Formula	Theory	Remark	Thermodynamic threshold (T = 0 K) [eV]
gas-phase electron–HCHO collision process yielding the CH$_{2}$⁺ fragment ion, a neutral O atom and 2 free electrons	r2SCAN-D4//ωB97X-D3(BJ)	not checked against measurements	17.99
gas-phase dissociative ionization e⁻ + SnMe3(OH) → SnMe3⁺ + OH + 2 e⁻	PBE0-D3(BJ)//ωB97X-D3(BJ)	not checked against measurements	10.23